Simulation summary

* (diethylamido)(dimethylamido)dimethyltin(IV) at a process temperature of 200 °C: PBE-D3 transition-state energy on oxide -0.69 eV, reaction energy on the oxide surface -0.69 eV, log10 of the oxide selectivity 5.94, log₁₀(exposure to coat the hole/(Pa·s)) 1.52, log₁₀ of the coated fraction of the slower-reacting surface -1.17
* SiH2Me(N(C(C)(C)C)C(C)(C)C), 200 °C: PBE-D3 transition-state energy on oxide 0.07 eV, reaction energy on the oxide surface -1.06 eV
* SiMe3(OMe), 150 °C: PBE-D3 transition-state energy on oxide 0.86 eV, reaction energy on the oxide surface -0.26 eV, log10 of the oxide selectivity 2.89
* methoxysilane MeOSiMe(t-Bu)2 at 350 °C: PBE-D3 transition-state energy on oxide 1.02 eV, reaction energy on the oxide surface -0.35 eV, log₁₀ of the coated fraction of the slower-reacting surface -3.49